First-principles data

[DFT-r2SCAN] MnTeS2 (R-3m, #166), +2% biaxial strain in the (0001) plane (remark: doubtful): atomic volume = 22.8 Å³/atom
[DFT-r2SCAN] Zn2Os4HfGe (P4/mmm, #123): B0 = 245 GPa
[DFT-r2SCAN] infinite-layer NiGdO2: B0 = 171 GPa
[DFT-r2SCAN] Hg7MgS4Se4 (P3m1, #156), +2.4% biaxial strain in the (11-20) plane: strain component in the direction normal to (11-20) = -2.650 %
[DFT (LDA)] RuFeCa3O8 (R3m, #160): magnetic moment = 0.41 μB/atom
[rMS-RPBEl] InZnSbSe (R3m, #160): formation enthalpy = -0.24 eV per atom
[MACE-MPA-0 (machine-learned potential)] Sn2SiSe3S (Cm, #8), Cm order with 39% unlike pairs: formation enthalpy = -0.41 eV per atom
[DFT-PBEsol] NiCrHf2 (P4/mmm, #123), on the lattice of Hf2CrPt: calculated band gap = 0.00 eV
[WC] VMn2 (Fd-3m): formation enthalpy = -0.13 eV per atom
[optB86b-vdW] Ni4PtCoMn4 (P4/m, #83), +2% biaxial strain in the (001) plane (remark: not the ground state): calculated band gap = 0.00 eV
[EV93] Bi4Cu3La3 (I-43d, #220) (remark: doubtful: the gap is so narrow that the bands may be inverted): harmonic mean of the directional hole effective masses = 0.446 m_0
[DFT-PBEsol] ScYTe (P4/nmm, #129): D(E) averaged from about 0.2 eV below to about 0.2 eV above EF = 0.915 states/eV per atom, isotropic shear modulus μ (Hill approximation) = 37.06 GPa, Hill Young's modulus EH = 95.50 GPa, elastic stiffness coefficient c11 = 103.5 GPa, elastic stiffness coefficient c12 = 68.70 GPa, elastic stiffness coefficient c13 = 51.54 GPa